Computed values

the bands' velocities (r2SCAN, with PBEsol's spin-orbit correction) run on Au3 Cs2 Zn3 in R-3m, spin-orbit: if heavy finished: plasma energy in r2SCAN, with any correction for spin-orbit coupling = 3.96 eV